Simulation summary

pristine CoSi2(111) slab with Si-Co-Si trilayer termination after N adsorption at 0.9 per nm², reaction 1/2 N2(g) → N(surface), surface area of 1.10 nm² per cell
functional: RPBE//r2SCAN+rVV10
remark: not checked against measurements; a rebuilt layer, which a real surface needn't reach; r2SCAN+rVV10's magnetism here may be an artefact
average reaction energy from zero to this coverage: 0.38 eV

2H-WSe2 (P63/mmc), Re on W's site next to interstitial H, 2H polytype, at the measured lattice, charge 0, C2v symmetry, local vibrational mode: the 3rd highest of 3, a bend or wag of H across its bonds to W and W
functional: RPBE
ν_harm: 826 cm-1

silicon dangling bond backed by one germanium, one oxygen and one silicon atom near the interface of HfO2/SiO2 on Si0.75Ge0.25(001) strained to the silicon lattice, 0.6 Å into the Si0.75Ge0.25 from interface 1, the upper (001) face of Si0.75Ge0.25 against SiO2, total charge 0, reaction: Si• + H2O → Si-OH + H
functional: r2SCAN+rVV10
remark: one path at one site in one model; the released atom ends up bonded, not free; an end point may not be fully relaxed; the path dips below its start; not checked against measurements
activation energy of the forward reaction: 0.36 eV

cubic MgZn3Se4 (P-43m), P-for-Zn substitution (P_Zn), atomically ordered alloy
functional: DFT-HSE06
nearest-neighbour distance dNN of P (neighbour: Se), charge 0: 2.42 Å
displacement of P from the lattice site in charge state 0: 0.63 Å
nearest-neighbour distance dNN of P (neighbour: Zn), charge -1: 2.42 Å
displacement of P from the lattice site in charge state -1: 0.83 Å

HfZrO4 (Pc), N-Al pair (N_O–Al_Hf), polar orthorhombic phase, alternating Hf/Zr (001) layers, charge state +1, S = 1/2, O site coordinated by 2 Hf and 1 Zr (average distance 2.11 Å), approximately C1 symmetry
functional: DD-PBE0 on HSE06 geometries
total spin population on the Al atoms: 0.00 electrons
total spin population on the Hf atoms: 0.01 electrons
total spin population on the N atoms: 0.80 electrons
total spin population on the O atoms: 0.19 electrons
total spin population on the Zr atoms: 0.00 electrons

gas-phase reaction SnH3Ph → SnH2 + C6H6
functional: ωB97M-V//PBE0-D3(BJ)
remark: not checked against measurements
free energy change ΔG for the reaction at 298 K, 1 bar: 16 kJ/mol
free energy change ΔG for the reaction at 500 K, 1 bar: -11 kJ/mol
free energy change ΔG for the reaction at 700 K, 1 bar: -37 kJ/mol

hydroxylated (0001) surface of wurtzite ZnO with 5.6 bridging OH groups per nm², C atom (in C4H9O; bonded to O and 3 C) of the adsorbed product of the step OH* + tBuOH → OtBu* + H2O, adsorbed at an areal density of 0.92/nm²
functional: r2SCAN+rVV10
remark: the slab has an unscreened polarization field; the product may have lower forms
bonded C–O distance: 1.42 Å
r(C-C): 1.53 Å
height h above the top non-H atom of the adsorbate-free slab: 1.5 Å

Mg diffusion along the Σ7(321)[-111] STGB in fcc Rh
functional: DFT-PBEsol
remark: the same calculation in r2SCAN missed its lab check
Mg_Rh–V_Rh pair migration barrier along [-111]: 1.32 eV
Mg_Rh–V_Rh pair migration barrier along [1-45]: 1.63 eV
energy barrier for Mg interstitial or interstitialcy migration along [-111]: 1.58 eV
energy barrier for Mg interstitial or interstitialcy migration along [1-45]: 1.58 eV

gas-phase ligand exchange Mo((CH3)3CN)2Cl2 + Si2H6 → MoH((CH3)3CN)2Cl + SiH3SiH2Cl
functional: PBE0-D3(BJ)//ωB97X-D3(BJ)
remark: not checked against measurements
ΔHr(T = 298 K): 42.4 kJ/mol

clean Si(001)-2×1, band of the bend of OH bonded to Si (mixed with the Si-O stretch of OH bonded to Si; one mode per cell) at the reacting site after the step H2O(g) → OH* + H* (at the two atoms of one dimer (bare Si and bare Ge)), 2.4 nm² cell
functional: r2SCAN+rVV10
remark: the product may have lower forms
proportion of the band due to the named motion: 44 %

Ge(SiH3)3-H + H2O2 + NH3 in water, oxidation at the Ge-H bond (cluster model of SiGe), 1 mol dm⁻³ preassociated etchant, 3 further water molecules treated explicitly, oxidation in one elementary step
functional: ωB97M-V/C-PCM//B3LYP-D4
remark: this method missed its lab check; B3LYP-D4 and ωB97M-V disagree, so the saddle may be misplaced; probably too high, as this functional overestimates saddles with a long O-O bond; ωB97M-V's barriers for Ge and SiGe are far above those from measured etch rates
effective activation Gibbs energy at 25 °C (maximum rise above the lowest preceding minimum, reactants included): 166.9 kJ/mol
log10 of the per-bond transition state theory rate in s⁻¹ at 25 °C with 1 M preformed etchant complex: -16.4

α-Al2O3 (R-3c), Si-N pair (Si_Al–N_O), charge -1, spin 1/2, about C1 symmetry, nucleus: Al with 6 O at 1.84 to 1.97 Å, 3.34 Å from the atom with the most spin
functional: r2SCAN on HSE06 geometries
remark: this charge is never the stable one; the isotropic part lacks core polarization
²⁷Al isotropic hyperfine coupling constant: 23.7 MHz
²⁷Al anisotropic hyperfine constant b (A∥ = a + 2b): 1.28 MHz